Compound, Space group, System, Functional, Remark, Result
hexagonal GaN, -, "Cu-for-Ga substitution, charge -1, spin 1/2, about Cs symmetry, nucleus: Ga with 4 N at 1.92 to 1.96 Å, 3.17 Å from the atom with the most spin, mean of 3 alike", PBEsol on HSE06 geometries, not a gapped ground state in this method, ⁶⁹Ga quadrupole coupling constant -9.96 MHz; atomic spin population (Voronoi partitioning) 0.005 electrons
InGaZnO₄, "P2/m, #10", "vacancy–H defect pair (Vac_In–Hᵢ), Ga and Zn ordered in rows, charge -1, spin 1/2, on the In site with 6 O at a mean 2.19 Å, about Cs symmetry, nucleus: Ga with 5 O at 1.87 to 2.20 Å, 4.63 Å from the atom with the most spin, mean of 2 alike", HSE06, -, ⁶⁹Ga quadrupole coupling constant -8.00 MHz; electric field gradient asymmetry parameter 0.47; atomic spin population (Voronoi partitioning) 0.000 electrons
monoclinic Ga₂O₃, -, "O–O defect pair (Oᵢ–Oᵢ), charge -1, spin 1/2, about Ci symmetry, nucleus: Ga with 6 O at 1.94 to 2.11 Å, 4.26 Å from the atom with the most spin, mean of 2 alike", PBEsol on HSE06 geometries, this charge is never the stable one, ⁶⁹Ga quadrupole coupling constant -13.1 MHz; atomic spin population (Voronoi partitioning) 0.003 electrons